A neutral Sb vacancy in BaAu2SnSb (I-4m2) (25-atom cell, from the pure elements) was studied in r2SCAN+SOC (remark: doubtful: it includes the strain energy of another functional's geometry), where its defect formation enthalpy ΔH$_f$ equals 0.88 eV. A neutral vacancy on the Hg sublattice (V$_{\mathrm{Hg}}$) in mercury phosphide (HgP$_2$) (P-3m1) (27-atom supercell, P-rich conditions) was studied in LDA (remark: doubtful: it includes the strain energy of another functional's geometry), where its defect formation enthalpy ΔH$_f$ equals 0.68 eV. Within r2SCAN+SOC, a neutral Au-on-Ga antisite in ScAuGa (P-6m2) (36-atom cell, from the pure elements) (remark: doubtful: it includes the strain energy of another functional's geometry) is found to have a defect formation enthalpy ΔH$_f$ of 0.27 eV. Within PET-OMat-S (machine-learned potential), a neutral Sb self-interstitial (Sb$_{\mathrm{i}}$) in lanthanum indium antimonide (La$_{10}$In$_3$Sb$_3$) (P-62m) (32-atom supercell, referenced to the pure elements) is found to have a defect formation enthalpy ΔH$_f$ of -2.00 eV. A neutral Ge vacancy in Rh2CuGe (Fm-3m) (32-atom cell, from the pure elements) was studied in OFR2 (remark: doubtful: it includes the strain energy of another functional's geometry), where its defect formation enthalpy ΔH$_f$ equals 3.38 eV. The neutral point defect V(Te) in tetragonal Ba₂AgCuTe₂F₂ (P4̄m2) (vs. pure elements, 32 atoms/cell) was studied in r2SCAN, where its defect formation enthalpy ΔH$_f$ equals 2.03 eV. A neutral Sb self-interstitial (Sb$_{\mathrm{i}}$) in LaYAsSb (R3m) (28-atom supercell, referenced to the pure elements) was studied in MACE-MPA-0 (machine-learned potential), where its defect formation enthalpy ΔH$_f$ equals 2.04 eV. Within MS1, neutral Ni on the Zn site (Ni$_{\mathrm{Zn}}$) (next to 1 Ni, 2 Y and 9 Zn) in Y-Ni-Zn compound YNiZn$_{11}$ (P-1) (26-atom supercell, referenced to the pure elements) (remark: doubtful: it includes the strain energy of another functional's geometry) is found to have a defect formation enthalpy ΔH$_f$ of -0.02 eV.